DFT results

Formula	Symmetry	Functional	Result
Mg4Ag2Ga5	P2/m	r²SCAN	principal EFG component Vzz at the Ag site 5.72 ×10²¹ V/m²; Ag-site field-gradient asymmetry parameter 0.23
AgCrF6Ni	P-31c, trigonal	r2SCAN+U	principal EFG component Vzz at the Ag site -2.30 ×10²¹ V/m²; Ag-site field-gradient asymmetry parameter 0.00; principal EFG component Vzz at the Ni site 0.59 ×10²¹ V/m²; Ni-site field-gradient asymmetry parameter 0.00; magnitude of e²qQ/h at the Ni site 2.31 MHz; position of the highest-frequency peak in the nickel NQR spectrum 1.16 MHz